Simulation summary

gaseous ReO(OH)⁺, cation of: hydroxooxorhenium
functional: ωB97M-V//ωB97X-D3(BJ)
ground-state spin multiplicity: 4